Simulation summary

compound, symmetry, method, result
Na5TlS4, "P2_12_12, orthorhombic", r2SCAN meta-GGA, mass density 3.01 g/cc; formation energy ΔEcp relative to the most competing phases 29 meV per atom; cohesive energy (E_coh) 2.98 eV atom⁻¹
(P4S4)(NH3)2, "P1, triclinic", r2SCAN+D4, mass density 1.79 g/cc; formation energy ΔEcp relative to the most competing phases 59 meV per atom
YMgAg, P-62m, DFT (PBE), mass density 5.15 g/cc; formation energy ΔEcp relative to the most competing phases -43 meV per atom; cohesive energy (E_coh) 3.04 eV atom⁻¹; density of states at the Fermi level 0.85 per eV per atom
IrTe2I, "Pca2_1, orthorhombic", r2SCAN+rVV10, mass density 8.67 g/cc; formation energy ΔEcp relative to the most competing phases -67 meV per atom; cohesive energy (E_coh) 3.86 eV atom⁻¹